At the r2SCAN+rVV10 level, the ZrSiTe/monolayer GeS junction shows a unrelaxed work of separation of 0.301 J/m², a spacing of 3.356 Å, a work function of the contact of 4.909 eV and a change of vacuum level on adding the sheet of -0.002 eV.
At the r2SCAN+rVV10 level, Pm-3m YAg(110) on Im-3m Nb(110) shows a work of separation of 2.88 J/m², a shortest distance across of 2.73 Å and a contact potential of -1.24 eV.
At the r2SCAN+rVV10 level, trigonal GeO₂(10-10) deposited on Au(111) (remark: this method missed its lab check) shows a static permittivity of the film along the normal of 6.44.
According to r2SCAN+rVV10, Re(0001) on LaGaO3(120) (orthorhombic perovskite structure) (remark: the interface didn't stay intact) has a spacing of 1.34 Å.
According to r2SCAN with HSE06 band edges, IrTe2 on GaSb(001) (remark: this method failed its lab check) has an electron barrier of 0.55 eV and a hole barrier of -0.01 eV.
At the r2SCAN level, largely disordered Ba3Re on amorphous HfO2 with 7 O/nm² between them (remark: a learned potential made the glass) shows a work function of the parted electrode of 2.553 eV.
According to r2SCAN+rVV10, monoclinic MoO₂(010) deposited on GaP(110) (remark: this method failed a lab check: work of separation) has a work of separation of 0.94 J/m².
According to r2SCAN with HSE06's opening, an a-SiO₂/largely crystalline HfO₂ stack with a dipole layer of 75% Mg/25% W oxide (remark: a learned potential made the glass) has a calculated slab gap of 4.112 eV.